DFT results

Ta2Fe7NiRh2 in Cmm2, close pair | DFT (PBEsol) | D(E) averaged from about 0.4 eV below to about 0.4 eV above EF 1.071 states/eV per atom | DOS spin polarization near EF -7.52 % | total magnetic moment per cell 23.7 Bohr magnetons | max. atomic spin moment ms 1.972 Bohr magnetons | pair interaction energy (negative = attractive) 0.088 eV
(001)-oriented GeMnY surface in P4/nmm, 14.3 Å thin film | hybrid DFT (HSE06) (remark: doubtful: it includes the strain energy of another functional's geometry) | γ_surf 0.9 J/m2
Ti5Ta5W2 in C2/m, neutral Ta-on-Ti antisite (next to 6 Ta, 4 Ti and 4 W), 36-atom cell | DFT (r2SCAN) | mean outward NN displacement Δr around the defect 0.005 Å | maximum change in position of a host atom 0.032 Å
magnesium selenide (MgSe) in R3m, P substituting for Se (PSe) (site 3 of 3), 1/12 substitution | DFT-LDA | total magnetic moment per cell 0.930 Bohr magnetons | max. atomic spin moment ms 0.643 Bohr magnetons
TaMnRh6 in P4/mmm, Nb substituting for Ta, 1 in 4 | DFT (PBEsol) | D(E) averaged from about 0.4 eV below to about 0.4 eV above EF 0.931 states/eV per atom | DOS spin polarization near EF 24.74 % | total magnetic moment per cell 11.19 Bohr magnetons | max. atomic spin moment ms 3.156 Bohr magnetons
A15 niobium-germanium in Pm3̄n | HISS | D(E) averaged from about 0.4 eV below to about 0.4 eV above EF 0.848 states/eV per atom
S₄SeSn₆Te₃ in P1 | PET-OMat-S (machine-learned potential) | bulk modulus B0 24 GPa
HfSbTi₂ in Cmcm | DFT (PBEsol) | cell volume per atom 19 A^3/atom
Ag₅Au₄Pd in P4/mmm, neutral Pd antisite on the Au site (PdAu) (site 2 of 2), 40-atom cell, chemical potentials of the pure elements | r2SCAN+SOC (remark: doubtful: it includes the strain energy of another functional's geometry) | ΔEf -0.2 eV
Pb₇SSe₄Te₂ in I4mm, neutral Se-site vacancy (VSe) (site 4 of 4), 28 atoms/cell | DFT (PBEsol) | calculated electronic gap between occupied and empty levels 0.000 eV
OsAl, (110) film, about 11 Å thick | WC | E_vac − EF 5.0 eV
Al₂In₄N₄PSb in Cm | BEEF-vdW | D(E) averaged from about 0.4 eV below to about 0.4 eV above EF 0.065 states/eV per atom | excess enthalpy over a mechanical mixture of Imm2 AlIn₂N₂P and Imm2 AlIn₂N₂Sb 19.84 meV per atom
orthorhombic yttrium nickelate perovskite | DFT (PBEsol) | D(E) averaged from about 0.4 eV below to about 0.4 eV above EF 0.308 states/eV per atom | DOS spin polarization near EF -4.02 % | max. atomic spin moment ms 0.589 Bohr magnetons; vs measured: YNiO3 (monoclinic perovskite, P21/c): ordered moment 1.4 μB (for Ni, Ni2+ site of charge-disproportionated structure)
As₂Ga₄PSb in P4̄2m, neutral P antisite on the As site (PAs), 32 atoms/cell | hybrid DFT (HSE06) | mean outward NN displacement Δr around the defect -0.067 Å | maximum change in position of a host atom 0.067 Å
La3NPSb in P21/m, (010) surface, 12.9 Å film | r2SCAN+SOC | valence band maximum below the vacuum level 3.0 eV
InOTi₃ in Cmcm, neutral Ti-site vacancy (VTi) (15-fold site), 30 atoms/cell | hybrid DFT (HSE06) | D(E) averaged from about 0.4 eV below to about 0.4 eV above EF 0.430 states/eV per atom
Pt7Pd2 in P-31m, (0001) surface, 13.5 Å film | DFT (PBEsol) | E_vac − EF 5.8 eV
K2SrBe2F8 in R-3m, Ga substituting for Be, 1 in 8 | DFT (r2SCAN) | ΔE_sub 5.4 eV
Sr2Sc2O5 in C2/m, (010) surface, 8.2 Å film | hybrid DFT (HSE06) | mean nearest-neighbour distance 2.075 Å | extent of the slab's atomic coordinates along the surface normal 6.178 Å | shortest nearest-neighbor distance 1.900 Å
21R-silicon carbide | r2SCAN+rVV10 | calculated largest Eg near the Fermi energy 2.180 eV | calculated electronic gap between occupied and empty levels 2.180 eV; vs measured: band gap 2.86 eV (21R, 4.2 K, indirect, exciton gap (exciton binding energy not added))
F₆NiPd in R3̄, Cu substituting for Ni (CuNi), 1/4 substitution | DFT (r2SCAN) | ΔE_sub 1.5 eV
(110)-oriented AuGa₂Pt surface in Pmc2₁, 9.3 Å thin film | SevenNet-0 (machine-learned potential) | γ_surf 0.7 J/m2
(112̄0)-oriented Al₂CuTi surface in R3̄m, 5.6 Å thin film | DFT (r2SCAN) | mean nearest-neighbour distance 2.549 Å | extent of the slab's atomic coordinates along the surface normal 4.249 Å | shortest nearest-neighbor distance 2.439 Å
Ba3SrNb2O9 in P-3m1, H substituting for O (6-fold site), 1 in 18 | optB88-vdW (remark: doubtful: it includes the strain energy of another functional's geometry) | ΔE_sub 5.1 eV